Q: What does r2SCAN+SOC give for Sn substituting for Ge in NiPdGe (P4/nmm, No. 129) (1/8 substitution) (remark: doubtful: it includes the strain energy of another functional's geometry)?
A: The ΔE_sub is 0.61 eV.

Task: estimate the LDA result for the (100) face of AuAsTe (C2/m, No. 12) (17.7 Å thick).
Answer: electron work function 4.84 eV

Q: What does r2SCAN give for InAu2Pd (P4/mmm, No. 123)?
A: The a is 4.110 Å and the lattice constant c is 4.132 Å.

Task: estimate the HISS result for Ag4BaSb2 (P4_2/mnm, No. 136).
Answer: density of electronic states g(E) within roughly 0.4 eV on either side of the Fermi level 0.145 states/eV per atom

Task: estimate the LDA result for the (101) face of WVSi4 (P4/mmm, No. 123) (8.8 Å thick).
Answer: density of electronic states g(E) within roughly 0.2 eV on either side of the Fermi level 0.620 states/eV per atom

Task: estimate the HSE06 result for Zn substituting for Ag (site 2 of 2) in Ag2LiSbSe4 (I-4, No. 82) (1/8 substitution) (remark: doubtful).
Answer: calculated largest Eg near the Fermi energy 0.663 eV

Q: What does LDA give for Cd substituting for Mg (8-fold site) in Au3Mg5 (P6_3/mcm, No. 193) (1/20 substitution) (remark: doubtful: it includes the strain energy of another functional's geometry)?
A: The ΔE_sub is 0.43 eV.

Q: What does HSE06 give for Cu substituting for Sn in SnGe5SeTe5 (Pm) (1 in 4) (remark: doubtful: it includes the strain energy of another functional's geometry)?
A: The ΔE_sub is 0.33 eV.

Q: What does EV93 give for a (100) film of CaRuSn (about 9 Å thick (on the ordered crystal's own axes), with Y for the outermost Ca)?
A: The density of electronic states g(E) within roughly 0.2 eV on either side of the Fermi level is 0.703 states/eV per atom.

Q: What does WC give for CdAl4SbAs2PSe (Pm)?
A: The calculated energy gap is 0.81 eV.

Task: estimate the optPBE-vdW result for Ag substituting for Zn in Zn4PdPt2 (I4/mmm, No. 139) (1/16 substitution) (remark: doubtful: it includes the strain energy of another functional's geometry).
Answer: ΔE_sub 0.69 eV

Task: estimate the optPBE-vdW result for GaInAg2Ca4 (R-3m, No. 166).
Answer: density of electronic states g(E) within roughly 0.4 eV on either side of the Fermi level 0.662 states/eV per atom